Task: estimate the DFT-PBEsol result for a tetragonal Pt2NbMg(110) slab [P4/mmm, #123] (10.1-Å-thick slab).
Answer: DOS near EF (about ±0.2 eV) 0.606 states/eV per atom

Task: estimate the DFT-HSE06 result for Ge2SnTe4 [C2/m].
Answer: DOS near EF (about ±0.2 eV) 0.340 states/eV per atom

Task: estimate the DFT (LDA) result for a tetragonal NiPdLaSb2(100) slab [P4/nmm, #129] (9.1-Å-thick slab).
Answer: DOS near EF (about ±0.2 eV) 0.603 states/eV per atom

Task: estimate the DFT-HSE06 result for an orthorhombic Sn2RhLa(100) slab [Cmcm, #63] (11.3-Å-thick slab).
Answer: DOS near EF (about ±0.2 eV) 0.516 states/eV per atom

Task: estimate the DFT-HSE06 result for rhombohedral Hf3N [R-3c, #167].
Answer: DOS near EF (about ±0.2 eV) 0.490 states/eV per atom

Q: What does BEEF-vdW give for the (100) surface of SrCu3Ge2 [C2/m] (7.1 Å film) (remark: doubtful)?
A: The DOS near EF (about ±0.2 eV) is 0.504 states/eV per atom.

Task: estimate the DFT-PBEsol result for the (100) surface of SrInP [P4/nmm] (10.7 Å film).
Answer: DOS near EF (about ±0.2 eV) 0.402 states/eV per atom

Task: estimate the MS-B86bl result for a (110) film of Pd3Te (about 14 Å thick, with Pt for the outermost Pd) (remark: doubtful: the cells may differ in a second way, such as a distortion that only some of them made, so their differences needn't come from the stated change).
Answer: DOS near EF (about ±0.2 eV) 0.582 states/eV per atom

Q: What does HISS give for an orthorhombic Ga6Co5Fe(001) slab [Immm, #71] (18.1-Å-thick slab)?
A: The DOS near EF (about ±0.2 eV) is 0.188 states/eV per atom.

Task: estimate the HISS result for tetragonal Zn2La3 [I4/mmm, #139].
Answer: DOS near EF (about ±0.2 eV) 0.647 states/eV per atom

Q: What does r2SCAN+D3(BJ) give for a hexagonal ZnPd5(10-10) slab [P-62m, #189] (16.3-Å-thick slab)?
A: The DOS near EF (about ±0.2 eV) is 1.436 states/eV per atom.

Q: What does TM give for ZrSeTe [C2/m]?
A: The DOS near EF (about ±0.2 eV) is 0.121 states/eV per atom.

Task: estimate the DFT-r2SCAN result for a rhombohedral Ga2CuPt4La(11-20) slab [R-3m, #166] (8.5-Å-thick slab).
Answer: DOS near EF (about ±0.2 eV) 0.520 states/eV per atom

Q: What does DFT-PBEsol give for a slab model of the (101) surface of Ta3B2 (thickness ≈ 9 Å)?
A: The DOS near EF (about ±0.2 eV) is 0.496 states/eV per atom.

Task: estimate the DFT-r2SCAN result for a slab model of the (110) surface of Ag5Ba3 (thickness ≈ 9 Å).
Answer: DOS near EF (about ±0.2 eV) 0.555 states/eV per atom

Q: What does DFT-r2SCAN give for an orthorhombic NiCo8Fe2Mn(010) slab [Cmm2, #35] (10.5-Å-thick slab)?
A: The DOS near EF (about ±0.2 eV) is 0.760 states/eV per atom, the spin polarization near the Fermi level is -65.50 % and the largest local magnetic moment (spin contribution) is 3.328 Bohr magnetons.

Task: estimate the DFT (LDA) result for a hexagonal AlYSi(10-10) slab [P-62m, #189] (18.1-Å-thick slab).
Answer: DOS near EF (about ±0.2 eV) 0.518 states/eV per atom

Task: estimate the r2SCAN+SOC result for the (110) surface of LaYAuZn [P4mm] (5.1 Å film) (remark: doubtful).
Answer: DOS near EF (about ±0.2 eV) 0.994 states/eV per atom

Task: estimate the DFT (LDA) result for an orthorhombic AlPd2(001) slab [Pnma, #62] (15.6-Å-thick slab).
Answer: DOS near EF (about ±0.2 eV) 0.421 states/eV per atom

Task: estimate the DFT-r2SCAN result for an orthorhombic TaTi(100) slab [Cmmm, #65] (6.9-Å-thick slab) (remark: doubtful: the cells may differ in a second way, such as a distortion that only some of them made, so their differences needn't come from the stated change).
Answer: DOS near EF (about ±0.2 eV) 1.894 states/eV per atom

Q: What does r2SCAN+D3(BJ) give for the (10-11) surface plane of trigonal dititanium nitride (Ti2N) [P-31m, #162] (9.7-Å-thick slab)?
A: The DOS near EF (about ±0.2 eV) is 0.835 states/eV per atom.

Task: estimate the GAM result for a hexagonal Cu3Zr(10-10) slab [P63/mmc, #194] (9.7-Å-thick slab).
Answer: DOS near EF (about ±0.2 eV) 0.605 states/eV per atom

Task: estimate the DFT-r2SCAN result for an orthorhombic Zn2Pd8As(001) slab [Immm, #71] (19.7-Å-thick slab).
Answer: DOS near EF (about ±0.2 eV) 0.394 states/eV per atom

Task: estimate the DFT-r2SCAN result for a cubic Zn2HfSc(110) slab [Fm-3m, #225] (4.6-Å-thick slab).
Answer: DOS near EF (about ±0.2 eV) 1.204 states/eV per atom

Task: estimate the optB88-vdW result for a cubic Zr2Hf6N(111) slab [Fm-3m, #225] (5.1-Å-thick slab).
Answer: DOS near EF (about ±0.2 eV) 1.409 states/eV per atom

Task: estimate the vdW-DF3-opt2 result for a tetragonal AgNiSrGe(100) slab [P4/nmm, #129] (7.9-Å-thick slab).
Answer: DOS near EF (about ±0.2 eV) 0.520 states/eV per atom

Q: What does MVS give for tetragonal Bi2Ti [I4/mcm, #140]?
A: The DOS near EF (about ±0.2 eV) is 0.396 states/eV per atom.

Q: What does r2SCAN+D3(BJ)-ATM give for a hexagonal Sn3Rh2RuMg3(10-10) slab [P-62m, #189] (6.5-Å-thick slab)?
A: The DOS near EF (about ±0.2 eV) is 0.548 states/eV per atom.

Q: What does DFT-r2SCAN give for a rhombohedral Cu7Nb6(10-11) slab [R-3m, #166] (4.2-Å-thick slab)?
A: The DOS near EF (about ±0.2 eV) is 0.703 states/eV per atom.

Task: estimate the DFT (LDA) result for a slab model of the (10-10) surface of Al3IrCa3Si2 (around 12 Å in thickness, indices relative to the ordered structure's axes, outermost Ca exchanged for Ba).
Answer: DOS near EF (about ±0.2 eV) 0.623 states/eV per atom

Task: estimate the rev-vdW-DF2 result for a sheet of IrNiSe4 [C2/m] (2 layers).
Answer: DOS near EF (about ±0.2 eV) 0.616 states/eV per atom

Task: estimate the DFT-r2SCAN result for a monoclinic La5P4Sb(100) slab [C2/m, #12] (12.4-Å-thick slab).
Answer: DOS near EF (about ±0.2 eV) 0.177 states/eV per atom